First-principles data

monoclinic zirconium oxide (No. 14), vanadium at the zirconium position, charge 0, spin 1/2, about C1 symmetry, nucleus: V with 6 O at 1.76 to 2.35 Å, part of the defect and with the most spin; r2SCAN on HSE06 geometries (remark: transition-metal guests' couplings missed their lab check; the orbital term is left out, and may be large); isotropic ⁵¹V hyperfine coupling a: -97.5 MHz; axial ⁵¹V hyperfine coupling b (A∥ = a + 2b): -99.8 MHz
rutile germanium oxide, vanadium at the germanium position, charge -1, spin 1, about D2h symmetry, nucleus: V with 6 O at 1.97 Å, part of the defect and with the most spin; HSE06 (remark: transition-metal guests' couplings missed their lab check; the orbital term is left out, and may be large); isotropic ⁵¹V hyperfine coupling a: -123 MHz; axial ⁵¹V hyperfine coupling b (A∥ = a + 2b): 35.4 MHz
anatase titania (No. 141), vanadium at the titanium position, charge -1, spin 1, about C2v symmetry, nucleus: V with 6 O at 1.93 to 2.07 Å, part of the defect and with the most spin; DD-PBE0 on HSE06 geometries (remark: transition-metal guests' couplings missed their lab check; the orbital term is left out, and may be large); isotropic ⁵¹V hyperfine coupling a: -127 MHz; axial ⁵¹V hyperfine coupling b (A∥ = a + 2b): 51.2 MHz
rutile SnO2 (P42/mnm), vanadium (V, which isn't a vacancy) on Sn's site, charge 0, spin 1/2, about D2h symmetry, nucleus: V with 6 O at 1.95 to 1.97 Å, part of the defect and with the most spin; DD-PBE0 on HSE06 geometries (remark: transition-metal guests' couplings missed their lab check; the orbital term is left out, and may be large); isotropic ⁵¹V hyperfine coupling a: -113 MHz; axial ⁵¹V hyperfine coupling b (A∥ = a + 2b): -109 MHz
4H-carborundum, carbon-on-silicon antisite defect complexed with vanadium at the silicon position, 4H polytype, charge -1, spin 1, on the quasi-cubic site of Si and the quasi-cubic site of Si, about C1 symmetry, nucleus: V with 4 C at 2.01 to 2.05 Å, part of the defect and with the most spin; DD-PBE0 on HSE06 geometries (remark: transition-metal guests' couplings missed their lab check; the orbital term is left out, and may be large); isotropic ⁵¹V hyperfine coupling a: -62.9 MHz; axial ⁵¹V hyperfine coupling b (A∥ = a + 2b): 7.17 MHz